Calculated properties

DFT (PBEsol) gives the (110) face of chalcopyrite AlGaP₂ (9.6 Å thick film) a specific surface energy of 0.95 J/m².